Formula  Functional  Result
CH3CCH adsorbate on D0₂₃-type ZrAl3(110), Al termination  rev-vdW-DF2  shortest C-Al distance (adsorbate C, surface Al) 2.06 Å; shortest C-Zr distance (adsorbate C, surface Zr) 2.44 Å; internal C-H bond length of the adsorbate 1.10 Å; maximum C-C bond length within the adsorbate 1.52 Å
CH2OH adsorbed on Al/Cu-terminated η2-CuAl(001) (axes b < c < a)  rev-vdW-DF2  shortest C-Al distance (adsorbate C, surface Al) 2.05 Å; shortest O-Al distance (adsorbate O, surface Al) 1.98 Å; internal C-H bond length of the adsorbate 1.10 Å; internal C-O bond length of the adsorbate 1.51 Å; internal O-H bond length of the adsorbate 0.99 Å